Task: estimate the PBE result for BaCaYTaO₆ in F4̄3m, cubic.
Answer: lowest zone-center optical phonon frequency (negative if imaginary) -189.3 cm-1 and one-third of the trace of the high-frequency dielectric tensor 4.551

Q: What does HSE06 give for the scandium gallium aluminum nitride Sc₂GaAlN₄ in Cm, monoclinic (-4.5% biaxial strain in the (001) plane)?
A: The calculated VBM–CBM gap is 2.45 eV.

Q: What does MACE-MPA-0 (machine-learned potential) give for the osmium cobalt nickel silicide OsCoNiSi₆ in P3m1, trigonal?
A: The C44 is 39.32 GPa.

Task: estimate the r2SCAN result for TaWAl₆ intermetallic in P4/mmm, tetragonal.
Answer: volume 15.3 Å³/atom

Q: What does PBE+U give for the manganese bismuth vanadium oxide MnBi₂VO₆ in C2/c, monoclinic?
A: The formation energy is -1.95 eV per atom.

Q: What does PBEsol give for a free-standing 2D crystal of Zr₂TaNbS₄Se₄ (-0.75% biaxial strain in its plane) (remark: doubtful)?
A: The work function Φ is 5.27 eV.

Q: What does LDA give for Sn₃Pb₃C₄Ge₂ in P3m1, trigonal (remark: doubtful: it includes the strain energy of another functional's geometry)?
A: The formation energy is 1.00 eV per atom.

Q: What does LDA give for 2H-WSe2 in P63/mmc (+3% biaxial strain in the (0001) plane)?
A: The strain energy is 24.78 meV atom⁻¹ and the mean in-plane normal stress in the tension-positive convention is 6.671 GPa.

Task: estimate the HSE06@PBE result for Li₂CaSiO₄ in I4̄2m, tetragonal (at 5 GPa).
Answer: calculated minimum direct band gap 8.089 eV

Task: estimate the PBE result for Pb5S2SeTe2 in I4mm.
Answer: CBM effective mass 1.46 mₑ

Task: estimate the PBEsol+D3(BJ) result for a free-standing 2D crystal of BiSb₃Te₆ (+0.5% biaxial strain in its plane) (remark: doubtful).
Answer: mh* (harmonic average over directions) 0.417 mₑ

Q: What does MACE-MPA-0 (machine-learned potential) give for Co2NiSn2S2 in C2/m (-0.75% biaxial strain in the (001) plane)?
A: The volume is 15.7 Å³/atom.

Task: estimate the PBEsol+D3 result for Cd₃H₄O₅ in P3̄m1, trigonal.
Answer: modulus of rigidity (Hill average) 21.53 GPa, isotropic Young's modulus in the Voigt–Reuss–Hill (VRH) scheme 59.29 GPa, C11 126.8 GPa, C12 76.92 GPa and C13 48.23 GPa

Q: What does HSE06 give for SnGeBi2Te5 in P1 (P1 order with 56% unlike pairs) (remark: doubtful: it includes the strain energy of another functional's geometry)?
A: The total energy with respect to the Cm-ordered phase is -1.068 meV atom⁻¹.

Q: What does PBE give for InTe in Fm-3m (-3% uniaxial strain along [001], other dimensions held) (remark: without LO-TO splitting)?
A: The highest-frequency Γ mode without LO–TO splitting is 110 cm-1.

Task: estimate the PBEsol result for the hafnium chromium nitride Hf₅CrN₆ in P4/mmm, tetragonal.
Answer: density 12.93 g/cc, average nearest-neighbor distance ⟨dNN⟩ 2.167 Å, unit-cell edge length a 3.151 Å, unit cell dimension c 13.30 Å and mean Cr-site bond distance (CN = 6) 2.198 Å